Calculated properties

We ran r2SCAN+rVV10 on the (100) facet of Tl6Cd2Br3Cl7 in Pm and found that its surface energy is 0.3 J/m². When BaSiO3 in R-3m is calculated with r²SCAN, the electronic permittivity by r2SCAN is 3.66. We ran r²SCAN on NbV3O10 in P21 and found that its bulk modulus is 36 GPa. When Hf5CuAu3 in I4mm is calculated with r²SCAN, the volume is 19 Å³ per atom. When Co7Ge in Pmm2 is calculated with r²SCAN, the largest atomic moment is 1.95 μB, the magnetisation is 1.58 T, the size of the spin polarisation at Fermi level is 55 % and the lead of parallel spins over the best other order is 111 meV per magnetic atom. We ran r2SCAN+rVV10 on RaAc5Sb2Te4 in P4/mmm and found that its bulk modulus is 51 GPa. When CoFe5N6 in C2 is calculated with r²SCAN, the shear modulus is 57 GPa and the Young's modulus is 153 GPa. When Zn7AuTa16O48 in C2/m is calculated with r2SCANh, the volume is 12 Å³ per atom. When Tl2HgCdInTa3O14 in C2/m is calculated with r2SCAN+rVV10, the volume is 13 Å³ per atom. When NaCaPO4 (sodium calcium orthophosphate) in Pnma is calculated with HSE, the theoretical least direct gap is 6.69 eV. We ran r2SCAN+rVV10 on SrHgMo2O8 in I-4 and found that its formation energy is -2.2 eV per atom. When YCrO3 in Pnma is calculated with r2SCAN+U, the bulk modulus is 207 GPa. In the lab, YCrO3 (Pnma) shows a bulk modulus of 208.4 GPa. When NbMo4ReSi2 in P-4m2 is calculated with r²SCAN, the bulk modulus is 266 GPa. When the (0001) facet of Ga2ZrTe4 in R3m is calculated with r2SCAN+rVV10, the work function is 3.7 eV. We ran r²SCAN on the (015) facet of TaPd2 in Immm and found that its surface energy is 2.3 J/m². We ran r²SCAN on Ti4Hg2C2N in P-3m1 and found that its shear modulus is 72 GPa and its Young's modulus is 186 GPa. When Al12Ge in R-3 is calculated with r²SCAN, the bulk modulus is 89 GPa. When the (021) surface of BeSnAsP in Cc is calculated with r²SCAN, the surface energy is 0.9 J/m². We ran r²SCAN on Cu11Sb3 in Amm2 and found that its bulk modulus is 119 GPa. When Y2Si3 in Cmcm is calculated with r²SCAN, the shear modulus is 54 GPa and the Young's modulus is 135 GPa. When the (010) facet of Y10Ga2TeS7 in Pm is calculated with r²SCAN, the adsorption energy of whole NH3 in r2SCAN is -1.03 eV. We ran r²SCAN on Rb5Nb12O32 in P2/m and found that its volume is 16 Å³ per atom. We ran r²SCAN on the (10-10) facet of WCo5 in P63/mmc and found that its surface energy is 2.5 J/m². When chalcopyrite lithium selenoindate in I-42d is calculated with HSE06+D3, the theoretical least direct gap is 2.72 eV, the theoretical band gap with spin-orbit coupling is 2.59 eV, the density is 4.70 g/cm³ and the energy above competing phases is -46 meV/atom. As measured, LiInSe2 (Pna21) has a band gap of 2.83 eV (298 K) and a band gap of 2.86 eV. As measured, LiInSe2 (orthorhombic, Pna21) has a density of 4.47 g/cm³.